Simulation summary

triclinic CuAgZnSiSTe3 (P1, triclinic), -1.6% biaxial strain in the (001) plane
functional: PBEsol
E_strained − E_unstrained: 2.495 meV atom⁻¹
mean in-plane stress (negative in compression): -1.009 GPa

Ba2Pd2SiGe5 (Amm2), +3.6% shear strain between [010] and [100]
functional: HISS
remark: doubtful
E_strained − E_unstrained: 1.529 meV atom⁻¹

trigonal In3NAsSb (P3m1, trigonal), -0.5% uniaxial strain along [1-100]
functional: MACE-MPA-0 (machine-learned potential)
E_strained − E_unstrained: 0.079 meV atom⁻¹
uniaxial stress σ (positive in tension): -0.196 GPa

rhombohedral lanthanum aluminum oxide (R-3c, rhombohedral), +1.2% uniaxial strain along [1-100]
functional: r²SCAN
E_strained − E_unstrained: 1.434 meV atom⁻¹
uniaxial stress σ (positive in tension): 3.620 GPa

tetragonal MgCdSi2As4 (I-4, tetragonal), -1.2% uniaxial strain along [110]
functional: PBEsol
E_strained − E_unstrained: 0.802 meV atom⁻¹
uniaxial stress σ (positive in tension): -0.917 GPa

tetragonal Al3BN2P2 (P-4m2, tetragonal), +1.6% biaxial strain in the (001) plane
functional: PET-OMat-S+D3(BJ) (machine-learned potential)
E_strained − E_unstrained: 3.896 meV atom⁻¹
mean in-plane stress (negative in compression): 3.003 GPa

rhombohedral dibismuth tritelluride (R-3m, rhombohedral), -2.4% uniaxial strain along [1-100]
functional: rVV10
E_strained − E_unstrained: 2.898 meV atom⁻¹
uniaxial stress σ (positive in tension): -1.060 GPa

GeC (P-6m2), -3% biaxial strain in the (0001) plane, other dimensions held
functional: r²SCAN
E_strained − E_unstrained: 37.18 meV atom⁻¹
mean in-plane stress (negative in compression): -17.22 GPa

HgGa2S2Se2 (C2), +1.5% shear strain between [100] and [010]
functional: PET-OMat-S (machine-learned potential)
E_strained − E_unstrained: 0.514 meV atom⁻¹
shear stress τ: 0.421 GPa

rhombohedral Cd5SSe3Te (R3m, rhombohedral), -1.2% uniaxial strain along [11-20]
functional: Stillinger-Weber (force field)
E_strained − E_unstrained: 0.949 meV atom⁻¹
uniaxial stress σ (positive in tension): -0.896 GPa

tetragonal AlB4N5 (I-4, tetragonal), +1.5% biaxial strain in the (001) plane
functional: GFN1-xTB (tight binding)
E_strained − E_unstrained: 5.371 meV atom⁻¹
mean in-plane stress (negative in compression): 8.159 GPa

trigonal RbK3Na2As2 (P3m1, trigonal), -1% uniaxial strain along [11-20]
functional: PBEsol
E_strained − E_unstrained: 0.295 meV atom⁻¹
uniaxial stress σ (positive in tension): -0.291 GPa